| formula | case | theory | remark | length of the new Hf-O bond in the product [Å] |
|---|---|---|---|---|
| 4H-SiC(0001), with one OH on each top Si atom | reaction O-H* + HfCp(NMe2)3 → O-Hf(NMe2)3* + CpH (HfCp(NMe2)3 = (cyclopentadienyl)tris(dimethylamido)hafnium), 0.98 nm² cell | r2SCAN+rVV10 | on the hexagonally stacked one of this polytype's two terraces; other bonds change too | 2.03 |
| α-cristobalite SiO2(101) slab terminated by single silanols at a coverage of 4.9 nm⁻² | reaction O-H* + Hf(MeCp)2Me(OMe) → O-Hf(MeCp)2Me* + MeOH (Hf(MeCp)2Me(OMe) = methoxo(methyl)bis(methylcyclopentadienyl)hafnium), 1.63 nm² of surface per supercell | r2SCAN+rVV10 | - | 2.00 |
| (0001) facet of wurtzite-type ZnO bearing 5.6 bridging hydroxyl (OH) groups per square nanometer | reaction O-H* + HfCp(NMe2)3 → O-Hf(C5H5)(NMe2)2* + HNMe2 (HfCp(NMe2)3 = (cyclopentadienyl)tris(dimethylamido)hafnium), 1.08 nm² of surface per supercell | r2SCAN+rVV10 | other bonds change too; the polar slab has an unscreened field | 2.14 |